Simulation summary

* Si: silicon with 2 Pd and 1 H added, in charge state −1, structure b8afb2: r²SCAN energy from the start -0.71 eV